Computed values

crystal & space group & functional & remark & net magnetization [Bohr magnetons per atom] \\
\hline
Ruddlesden–Popper Ti2Sr3O7 & - & r²SCAN & - & 0.00 \\
monoclinic TiSc4N5 & C2/m & r²SCAN & - & 0.00 \\
triclinic MoNd2Te4O14 & P-1 & r²SCAN+rVV10 & 4f moments left out & 0.00 \\
orthorhombic KLi2O3H3 & Cmcm & r²SCAN+rVV10 & - & 0.00 \\
NiAs-type chromium(II) selenide & P6_3/mmc & r²SCAN & - & 2.00 \\
orthorhombic SnCa2Se4 & Cmmm & r²SCAN+rVV10 & - & 0.00 \\
triclinic TaMnO4 & P-1 & r²SCAN+U & - & 0.00 \\
tetragonal Sn2Mn3ZnCa2O12 & P4_2/n & r²SCAN+U & - & 0.55 \\
orthorhombic AlIrY & Pnma & GGA-PBEsol & - & 0.00 \\
α-quartz germanium dioxide & P3_121 & r²SCAN & - & 0.00 \\
ScWN3 & R3c & r²SCAN & - & 0.00 \\
monoclinic Na2K4TeO6 & P2_1/c & r²SCAN & - & 0.00 \\
tetragonal VPtO4 & I4_1md & r²SCAN+U+rVV10 & - & 0.00 \\
rhombohedral PtCa4O6 & R-3c & r²SCAN & - & 0.00 \\
cubic ZrAg3Te4 & P-43m & r²SCAN+rVV10 & - & 0.00 \\
β-Zr2N2S & - & r²SCAN+rVV10 & - & 0.00 \\
tetragonal Co4Zr4Si7 & I4/mmm & r²SCAN & - & 0.00 \\
orthorhombic Pt4V & Cmmm & r²SCAN & - & 0.00 \\
pyrochlore yttrium dititanate & Fd-3m & r²SCAN & - & 0.00 \\
orthorhombic AlTi3B4 & Pmmm & r²SCAN & - & 0.00 \\
monoclinic Mn16NaO32 & Pm & r²SCAN+U & the magnetic order is undecided & 0.27 \\
trigonal strontium zinc tantalate & P-3m1 & r²SCAN & - & 0.00 \\
monoclinic Tl2B2Se7 & C2/c & HSE06+D3 & - & 0.00 \\
tetragonal Nb5Ba2O9 & P4/mmm & r²SCAN & - & 0.00 \\